Computed values

formula	system	method	remark	result
surface-fluorinated monoclinic HfO₂(1̄11) (F coverage: 18.3 atoms/nm²)	ligand transfer F* + AlCl(CH3)2 → CH3* + AlFCl(CH3), which hands CH3 to a top Hf atom (originally bonded to 5 F and 3 O), surface unit cell of 1.31 nm²	RPBE//r2SCAN+rVV10	r2SCAN+rVV10 missed its lab check on barriers; a higher saddle may lie on the way; a more strongly bound state lies off this path; other bonds change too; the barrier may be largely the molecule's release from another site; the starting site has a lower form; the surface is metastable, as it has a lower form	overall barrier (largest rise from any state to a later one, desorption included) 1.19 eV
α-cristobalite SiO₂(101) slab bearing 4.9 single silanols (≡Si-OH) per square nanometer of surface	band of the O-H stretch of weakly hydrogen-bonded OH bonded to Hf and Si (one mode per cell) at the reacting site after the step B-O-H* + HfCl4 → B-O-HfCl3* + HCl (earlier: BCl3 binds at O-H and loses Cl as HCl, then H2O replaces the grafted group's Cl with OH, releasing HCl (twice)), 1.6 nm² supercell	rev-vdW-DF2	the product may have lower forms	mean length of the stretching bonds 0.985 Å